Simulation summary

InSrF5 [C2/c] | DFT-r2SCAN | G-modulus 39.7 GPa | tensile modulus 104 GPa | ν 0.32 | density 5.54 g cm⁻³ | bulk modulus of elasticity 93.7 GPa | universal anisotropy index A^U 0.72
AgAu6Sn [Amm2] | DFT-r2SCAN | unscreened plasma frequency 6.67 eV | rms Fermi velocity ⟨v_F²⟩^(1/2) 10.2 ×10⁵ m/s | ρλ 11.8 ×10⁻¹⁶ Ω m² | ħω_p,min 6.32 eV | largest principal plasma frequency 6.86 eV | ρλ product along the best axis 11.1 ×10⁻¹⁶ Ω m²
AgZr8 [I4/mmm] | DFT-r2SCAN | D(E_F) 1.55 per eV per atom
Rb2Ag2ThSe4 [C2/m] | r2SCAN+rVV10 | calculated E_g (direct) 1.53 eV | bandgap calculated with spin–orbit coupling (SOC) 1.51 eV
Pt2MgSc2La [P-3m1] | DFT-r2SCAN | L* value 78 | CIE a* -4 | yellowness (b*) 12 | CIELAB chroma 13
V2SrRa2O8 [R3m] | r2SCAN shifted to the HSE06 gap | energy at which direct absorption first reaches 1 per micrometre 5.36 eV | calculated energy difference ΔE (absorption onset minus band gap) 0.03 eV | energy at which direct absorption first reaches 10 per micrometre 5.46 eV | direct absorption coefficient at 589 nm 0.00 per μm | theoretical maximum power conversion efficiency of a 0.5 μm thick solar cell from direct absorption 0.0 %
BaRhZnGa [R3m] | DFT-r2SCAN | hyperbolic bandwidth 0.00 eV | ⟨ε_2^inter⟩ (800–2500 nm) 29
La2Zn2Al [C2/m] | DFT-r2SCAN | G-modulus 22.6 GPa | tensile modulus 58.8 GPa | ν 0.30 | density 5.83 g cm⁻³ | bulk modulus of elasticity 49.5 GPa | universal anisotropy index A^U 2.1
Cu3Mg2Y [P6_3/mmc] | DFT-r2SCAN | worst-axis ρ_0λ 14.4 ×10⁻¹⁶ Ω m²
TaAlSr2O6 [P4/mmm] | DFT-r2SCAN | principal EFG component V_zz at the Sr site 1.81 ×10²¹ V/m² | η_Q(Sr) 0.00 | magnitude of the Sr quadrupole coupling constant 13.3 MHz | highest nuclear quadrupole resonance frequency of strontium 2.22 MHz | principal EFG component V_zz at the Al site 0.50 ×10²¹ V/m² | η_Q(Al) 0.00
Ta7Te12 [C2/m] | r2SCAN+rVV10 | DOS at the Fermi level (SOC included) 0.44 per eV per atom
CuK2Cl3F [Amm2] | r2SCAN+rVV10 | energy above hull (E_hull) 52 meV atom⁻¹ | atomization energy per atom 3.41 eV/atom | density 2.59 g cm⁻³
KCrPO4F [Pna2_1] | r2SCAN+U | net magnetic moment μ 0.38 μB per atom
ZnIr2Rh6 [C2/m] | DFT-r2SCAN | ε_2^inter(0.5 eV) 237 | ε_2^inter(0.75 eV) 159 | ε_2^inter(1 eV) 113 | ε_2^inter(1.25 eV) 82 | ε_2^inter(1.5 eV) 58 | ε_2^inter(2 eV) 33
Ba2LaAl2Sb4 [C2/m] | r2SCAN+rVV10 | L* value 68 | CIE a* 2 | yellowness (b*) -5 | CIELAB chroma 6
AgPdF4 [P21/c] | DFT-r2SCAN | n(Ag 4d) per atom summed over filled states 9.8 | mean energy of the filled silver 4d states measured from the valence band edge -1.38 eV | n(Pd 4d) per atom summed over filled states 8.0 | mean energy of the filled palladium 4d states measured from the valence band edge -3.24 eV | n(F 2p) per atom summed over filled states 5.6 | mean energy of the filled fluorine 2p states measured from the valence band edge -4.63 eV